PBE gives Zr4Ru4Ir3As6 (space group I4/mmm) a cell volume per atom of 16.3 A^3/atom.

r2SCAN predicts that MgZrNb2N4 (space group No. 58) has a cell volume per atom of 10.8 A^3/atom.